First-principles data

Formula	Method	Remark	E_act vs. separately adsorbed reactants [eV]
surface step CH3C(O)CHCCH2* + O* → CH3C(O)CHCCH* + OH* on the (321) face of molybdenum	r2SCAN+rVV10//rev-vdW-DF2	the same calculation in rev-vdW-DF2 missed its lab check	1.21